Simulation summary

| Crystal | Symmetry | Case | Functional | Remark | Theoretical bandgap energy [eV] | expt. |
|---|---|---|---|---|---|---|
| cubic perovskite lanthanum aluminate | - | - | HSEsol | - | 4.75 | LaAlO3 (amorphous): band gap 5.6 eV |
| delta-niobium dihydride | - | - | WC | - | 0.00 | - |
| SiGe | P3m1, no. 156 | - | WC | - | 0.29 | Si0.5Ge0.5 (alloy, amorphous): optical gap 1.43 eV (film, hydrogenated a-Si,Ge:H, about 50 at.% Ge, magnetron sputtered, Tauc plot) |
| PbCs2Se3 | C2/m, no. 12 | - | DFT (PBEsol) | - | 0.95 | - |
| Si8GeCSn6 | Cm, no. 8 | ε = +2.4% along [001], all other strain components zero | DFT (PBEsol) | - | 0.00 | - |
| SnGeSi14 | P-42m, no. 111 | uniaxial [100] strain of -1.5% | DFT (PBEsol) | doubtful: the gap is so narrow that the bands may be crossed or inverted | 0.10 | - |
| Al2PtTi | Fm-3m, no. 225 | uniaxial [110] strain of -1% | AM05 | - | 0.00 | - |
| GeSi5 | Pm | +1.2% shear strain between [010] and [001] | HSE06@PBE | - | 0.98 | - |